Simulation summary

When SrHgSi in P6_3/mmc (ε_[0001] = +0.8%, uniaxial) is calculated with PBEsol, the atomic volume is 26 A^3/atom.
We ran r2SCAN on ordered FeSi0.25Ge0.75 in Im-3m (remark: doubtful) and found that its DOS near E_F (about ±0.4 eV) is 0.427 states/eV per atom.
When NaRhS2 in P-3m1 (ε_[11-20] = +2%, uniaxial) is calculated with r2SCAN, the unit-cell parameter a is 3.604 angstrom, the unit-cell edge length c is 6.300 angstrom, the density is 4.398 g/cm³, the average distance from each atom to its closest neighbor is 2.514 angstrom, the shortest center-to-vertex distance in the S coordination polyhedron is 2.398 angstrom and the maximum first-shell S–neighbour separation r_max is 2.414 angstrom.
When Na2ScCl5 in P4/mmm is calculated with HSE06, the calculated minimum direct band gap is 4.738 eV.
When WCo3AlCu in I4/mmm is calculated with PBEsol, the atomic volume is 12 A^3/atom.
We ran DD-r2SCANH on NaMoTl2F6 in Fm-3m (-1% (111) biaxial strain) and found that its calculated VBM–CBM gap is 4.6 eV.
We ran HSE06 on SrAl2O4 in P21/m and found that its bulk modulus B is 156 GPa.
We ran AM05+SOC on RuAl2 in I4/mmm (ε_[001] = +1.5%, uniaxial) and found that its lowest optical-branch frequency at the BZ center (negative for an imaginary mode) is 249.6 cm⁻¹.
When AlGaTe3 in Cmc2_1 is calculated with r2SCAN+rVV10 (remark: doubtful), the effective mass of electrons is 0.27 m0.
When Li2AgAsS4 in I-42m is calculated with MACE-MPA-0 (machine-learned potential), the atomic volume is 22 A^3/atom.
We ran SCAN on VSe in P63/mmc (+2% uniaxial strain along [0001], other dimensions held) (remark: not the ground state) and found that its largest single-site spin moment (m_max) is 2.658 μ_B.
When Si2S3 in R-3m is calculated with SCAN+rVV10, the DOS near E_F (about ±0.2 eV) is 0.169 states/eV per atom.